Simulation summary

trigonal Cd2 S2 Se1 Sn1 in P3m1, No. 156, (112̄0) face, 4.0 Å thick by WC → electron affinity 3.38 eV
CrRh5 in Cmmm, (010) surface, 22.4 Å film by PBEsol → work function 4.97 eV
rhombohedral As4 Ga1 In6 P3 in R3m, No. 160, substitutional Si on the As site (Si_As) (site 4 of 4), on 1 of 16 sublattice sites by r²SCAN → lattice constant a 4.205 Å, lattice constant c 72.52 Å, mean distance from the doped site to its 4 nearest neighbours 2.567 Å, change in volume per atom -0.137 %
monoclinic Ir1 Ni1 Se4 in C2/m, No. 12, substitutional S on the Se site (S_Se) (next to 2 Ir and 1 Ni), on 1 of 24 sublattice sites by r²SCAN+D3(BJ) → substitution energy -0.18 eV
Ge1 S1, substitutional In on the Ge site (In_Ge) in a sheet, on 1 of 16 sublattice sites by r²SCAN (remark: doubtful) → ionization energy 6.25 eV
MnN4H8Cl2 in C2/m, neutral Mn-on-Cl antisite, 30-atom cell by DD-r²SCANH → theoretical gap between filled and empty levels 1.899 eV, net spin moment of the cell 14 μB, largest spin moment on one atom 4.621 μB
Tl3BS3 in P21/m, As substituting for S (site 2 of 2), 1 in 12 by PET-OMat-S (machine-learned potential) (remark: doubtful: it includes the strain energy of another functional's geometry) → substitution energy 1.96 eV
orthorhombic La2 Ni1 Sb1 in Pnma, No. 62, (010) face, 9.0 Å thick by r²SCAN → mean distance to the nearest neighbour 2.662 Å, distance between the film's outermost nuclei 6.815 Å, shortest distance between two atoms 2.423 Å
cubic Ba1 K1 O6 Ta2 in Fm3̄m, No. 225, neutral Ta vacancy (V_Ta), 30-site supercell by r²SCAN → density of states within about 0.4 eV of the Fermi level 0.476 states/eV per atom
Ta2Mn3Ni in R-3m by r²SCAN → volume 12.8 Å³/atom
tetragonal Co4 Cu1 Sc5 in P4/mmm, No. 123, (101) face, 12.0 Å thick by LDA → density of states within about 0.2 eV of the Fermi level 0.797 states/eV per atom
orthorhombic Ag5 Au1 Cu2 in Pmm2, No. 25 by r²SCAN → volume 15.9 Å³/atom